DFT results

| crystal | symmetry | functional | result |
|---|---|---|---|
| LiMgPdSn-type CoFeSnTi | - | r²SCAN | unscreened plasma energy of free electrons 3.45 eV; lowest plasmon 18.60 eV; sunlight absorbed by an opaque piece 48 %; daylight through a 10 nm film 21 %; mean interband ε2 from 800 to 2500 nm 22 |
| Sc4GeC2S | P-6m2 | r²SCAN | unscreened plasma energy of free electrons 3.47 eV; least unscreened plasma energy over polarisations 0.09 eV; lowest plasmon 0.93 eV; interband onset 1.00 eV; width of clear window above plasmon 0.08 eV; sunlight absorbed by an opaque piece 55 % |
| rhombohedral Cu2SrZn | R-3m | r²SCAN | unscreened plasma energy of free electrons 6.14 eV; least unscreened plasma energy over polarisations 3.50 eV; lowest plasmon 8.15 eV; plasmonic quality −ε1/ε2 at 633 nm 2.0; sunlight absorbed by an opaque piece 27 %; daylight through a 10 nm film 56 % |
| monoclinic O2Sb2Sc3 | C2/m | r²SCAN | unscreened plasma energy of free electrons 3.11 eV; least unscreened plasma energy over polarisations 0.42 eV; lowest plasmon 6.12 eV; sunlight absorbed by an opaque piece 57 %; daylight through a 10 nm film 36 %; width of hyperbolic range 0.66 eV |
| tetragonal Mg5Sc | P4/mmm | r²SCAN | unscreened plasma energy of free electrons 5.16 eV; least unscreened plasma energy over polarisations 4.68 eV; lowest plasmon 11.39 eV; plasmonic quality −ε1/ε2 at 633 nm 1.1; sunlight absorbed by an opaque piece 23 %; daylight through a 10 nm film 18 % |
| orthorhombic La3NiPd3 | Imm2 | r²SCAN | unscreened plasma energy of free electrons 3.05 eV; least unscreened plasma energy over polarisations 2.44 eV; lowest plasmon 10.64 eV; plasmonic quality −ε1/ε2 at 633 nm 0.06; sunlight absorbed by an opaque piece 45 %; daylight through a 10 nm film 28 % |
| tetragonal AgB2Pt2 | I4/mmm | r²SCAN | unscreened plasma energy of free electrons 5.95 eV; least unscreened plasma energy over polarisations 3.99 eV; lowest plasmon 15.59 eV; sunlight absorbed by an opaque piece 44 %; daylight through a 10 nm film 22 %; width of hyperbolic range 0.30 eV |
| tetragonal BiGa2Mg4 | I-4m2 | r²SCAN | unscreened plasma energy of free electrons 3.66 eV; least unscreened plasma energy over polarisations 3.44 eV; lowest plasmon 12.68 eV; plasmonic quality −ε1/ε2 at 633 nm 0.24; sunlight absorbed by an opaque piece 33 %; daylight through a 10 nm film 17 % |
| hexagonal PtSmSn | P-62m | r²SCAN | unscreened plasma energy of free electrons 2.68 eV; least unscreened plasma energy over polarisations 2.12 eV; lowest plasmon 13.97 eV; sunlight absorbed by an opaque piece 48 %; daylight through a 10 nm film 23 %; width of hyperbolic range 0.00 eV |
| NiCu3 | R-3m | r²SCAN | unscreened plasma energy of free electrons 6.48 eV; plasmonic quality −ε1/ε2 at 633 nm 0.76; sunlight absorbed by an opaque piece 29 %; daylight through a 10 nm film 28 %; width of hyperbolic range 0.00 eV; mean interband ε2 from 800 to 2500 nm 32 |
| CaPdAu5 | I-4m2 | r²SCAN | unscreened plasma energy of free electrons 4.96 eV; least unscreened plasma energy over polarisations 3.89 eV; plasmonic quality −ε1/ε2 at 633 nm 0.50; sunlight absorbed by an opaque piece 36 %; daylight through a 10 nm film 28 %; width of hyperbolic range 0.00 eV |
| Ba2Pd6SiB | R-3m | r²SCAN | unscreened plasma energy of free electrons 2.73 eV; least unscreened plasma energy over polarisations 2.18 eV; lowest plasmon 11.36 eV; sunlight absorbed by an opaque piece 47 %; daylight through a 10 nm film 30 %; width of hyperbolic range 0.00 eV |
| rhombohedral CaLa2Zn9 | R-3m | r²SCAN | unscreened plasma energy of free electrons 4.45 eV; lowest plasmon 11.81 eV; plasmonic quality −ε1/ε2 at 633 nm 0.47; sunlight absorbed by an opaque piece 30 %; daylight through a 10 nm film 21 %; width of hyperbolic range 0.00 eV |
| rhombohedral As2Ni3Sn2 | R-3m | r²SCAN | unscreened plasma energy of free electrons 4.03 eV; lowest plasmon 16.89 eV; sunlight absorbed by an opaque piece 42 %; daylight through a 10 nm film 17 %; width of hyperbolic range 0.00 eV; mean interband ε2 from 800 to 2500 nm 34 |
| YZrCu | P4/nmm | r²SCAN | unscreened plasma energy of free electrons 2.08 eV; least unscreened plasma energy over polarisations 1.72 eV; lowest plasmon 6.59 eV; plasmonic quality −ε1/ε2 at 633 nm 0.29; sunlight absorbed by an opaque piece 45 %; daylight through a 10 nm film 30 % |
| Er5Pt3 | P63/mcm | r²SCAN | unscreened plasma energy of free electrons 2.69 eV; least unscreened plasma energy over polarisations 2.21 eV; lowest plasmon 13.18 eV; plasmonic quality −ε1/ε2 at 633 nm 0.18; sunlight absorbed by an opaque piece 41 %; daylight through a 10 nm film 26 % |